Computed values

Within HISS, the (1 0 0) surface of HfAsP (space group P4/nmm, no. 129) (7.2 Å thick) is found to have a theoretical band gap E_g of 0.00 eV.